Compound; Space group; System; Functional; Remark; Result
Si; -; Rh_i center, net spin 1 μB at charge 0 and 0 μB at charge -1; DD-r2SCAN; such values missed their lab check; "vertical emission energy if radiative (electron capture at charge 0) 0.54 eV; vertical photoionization energy (electron release from charge -1) 0.81 eV; vertical emission energy if radiative (hole capture at charge -1) 0.34 eV; vertical photoionization energy (hole release from charge 0) 0.61 eV"
GaN; -; Rh_i center, net spin 1 μB at charge 0 and 0 μB at charge -1, in a metastable form at charge 0; DD-r2SCAN; such values missed their lab check; "vertical emission energy if radiative (electron capture at charge 0) 0.35 eV; vertical photoionization energy (electron release from charge -1) 1.51 eV; vertical emission energy if radiative (hole capture at charge -1) 2.18 eV; vertical photoionization energy (hole release from charge 0) 3.34 eV"
monoclinic HfO2; No. 14; As_O center, on the O site with 3 Hf neighbours at a mean 2.08 Å, net spin 0 μB at charge +7 and 1 μB at charge +6; r2SCAN meta-GGA; "it has rearranged away from the named sites; one charge is never the lowest (negative U); an unsure charge correction; such energies were too low in their lab check"; vertical emission energy if radiative (electron capture at charge +7) 1.19 eV
monoclinic HfZrO4; No. 7; V_O center, on the O site with 2 Hf + 1 Zr neighbours at a mean 2.11 Å, net spin 0 μB at charge +2 and 1 μB at charge +1; HISS; such values missed their lab check; "vertical emission energy if radiative (electron capture at charge +2) 0.84 eV; vertical photoionization energy (electron release from charge +1) 3.38 eV"
baddeleyite (ZrO2); -; F_i center, net spin 2 μB at charge +1 and 1 μB at charge 0, in a metastable form at charge 0; DD-r2SCAN; "the same atoms are lower as another defect; such values missed their lab check"; vertical emission energy if radiative (electron capture at charge +1) 3.32 eV
bixbyite In2O3; Ia-3; Li on In's site, on the In site with 6 O neighbours at a mean 2.19 Å, net spin 1 μB at charge -1 and 0 μB at charge -2; DD-r2SCAN; "one charge is never the lowest (negative U); the host also self-traps holes; such values missed their lab check"; "vertical emission energy if radiative (hole capture at charge -2) 0.83 eV; vertical photoionization energy (hole release from charge -1) 3.20 eV"
4H-SiC; -; B_C center, on the quasi-cubic site of C, net spin 2 μB at charge +1 and 1 μB at charge 0; HSE06 hybrid DFT; such energies were too low in their lab check; "vertical emission energy if radiative (electron capture at charge +1) 2.68 eV; vertical photoionization energy (hole release from charge +1) 0.46 eV"
alpha-Al2O3; R-3c; interstitial C, net spin 0 μB at charge +4 and 1 μB at charge +3, in a metastable form at charge +4; r2SCAN meta-GGA; "the same atoms are lower as another defect; an unsure charge correction; such energies were too low in their lab check"; "vertical emission energy if radiative (electron capture at charge +4) 3.87 eV; vertical photoionization energy (hole release from charge +4) 3.28 eV"
zinc-blende SiGe; No. 216; (Ga_Si–V_Si) defect complex, an ordered alloy, net spin 0 μB at charge -1 and 1 μB at charge -2; r2SCAN meta-GGA; "the same atoms are lower as another defect; the spin is unsure; the pair isn't bound at some charges; such energies were too low in their lab check"; "vertical emission energy if radiative (electron capture at charge -1) 0.19 eV; vertical photoionization energy (electron release from charge -2) 0.32 eV; vertical emission energy if radiative (hole capture at charge -2) 0.46 eV; vertical photoionization energy (hole release from charge -1) 0.58 eV"
AlN; -; V_N center, net spin 0 μB at charge +1 and 1 μB at charge 0; HISS; such values missed their lab check; "vertical emission energy if radiative (electron capture at charge +1) 0.78 eV; vertical photoionization energy (electron release from charge 0) 2.83 eV; vertical emission energy if radiative (hole capture at charge 0) 3.79 eV; vertical photoionization energy (hole release from charge +1) 5.84 eV"
hafnon (HfSiO4); -; V_O center, net spin 1 μB at charge +1 and 0 μB at charge 0; HISS; "one charge is never the lowest (negative U); such values missed their lab check"; "vertical emission energy if radiative (electron capture at charge +1) 2.86 eV; vertical photoionization energy (electron release from charge 0) 5.97 eV; vertical emission energy if radiative (hole capture at charge 0) 2.24 eV; vertical photoionization energy (hole release from charge +1) 5.35 eV"
low quartz (SiO2); -; (C_O–H_i) defect complex, net spin 0 μB at charge +1 and 1 μB at charge 0; HSE06 hybrid DFT; such energies were too low in their lab check; "vertical emission energy if radiative (electron capture at charge +1) 5.09 eV; vertical photoionization energy (electron release from charge 0) 7.26 eV; vertical emission energy if radiative (hole capture at charge 0) 0.56 eV; vertical photoionization energy (hole release from charge +1) 2.73 eV"
β-Si3N4; No. 176; (C_Si–H_i) defect complex, net spin 1 μB at charge 0 and 0 μB at charge -1, in a metastable form at charge -1; HSE06 hybrid DFT; "one charge is never the lowest (negative U); it has rearranged away from the named sites; such energies were too low in their lab check"; "vertical emission energy if radiative (electron capture at charge 0) 0.59 eV; vertical photoionization energy (electron release from charge -1) 3.24 eV; vertical emission energy if radiative (hole capture at charge -1) 2.53 eV; vertical photoionization energy (hole release from charge 0) 5.18 eV"
monoclinic Ga2O3; -; C_O center, on the O site with 3 Ga neighbours at a mean 1.87 Å, net spin 1 μB at charge +5 and 0 μB at charge +4; r2SCAN meta-GGA; "it has rearranged away from the named sites; the same atoms are lower as another defect; an unsure charge correction; one charge would lose its carrier to a band; such energies were too low in their lab check"; vertical emission energy if radiative (electron capture at charge +5) 1.23 eV
diamond-cubic Ge; Fd-3m; Au on Ge's site, net spin 1 μB at charge 0 and 0 μB at charge -1; DD-r2SCAN; "the spin is unsure; such values missed their lab check"; "vertical emission energy if radiative (electron capture at charge 0) 0.41 eV; vertical photoionization energy (electron release from charge -1) 0.50 eV; vertical emission energy if radiative (hole capture at charge -1) 0.20 eV; vertical photoionization energy (hole release from charge 0) 0.29 eV"